Calculated properties

Within RPBE ΔSCF on r2SCAN+rVV10 geometries, a surface Ir atom (bonded to 9 Ir, and to Cl and Ta of the adsorbate; 1.2 Å below the adsorbate-free surface's top heavy atom) beside reacted TaCl5 (split into Cl4Ta (on Ir and O) and Cl (on Ir)) on Ir(111), with a quarter layer of O in fcc hollows (2×2) (coverage 0.98 per nm²) (remark: its lab check passed, but had no case like this; other products may be lower) is found to have a core-level Ir 4f7/2 binding energy (from the Fermi level, calibrated to one measured line) of 60.64 eV and a core-level Ir 4f7/2 binding-energy shift (relative to the substrate's own line) of -0.16 eV.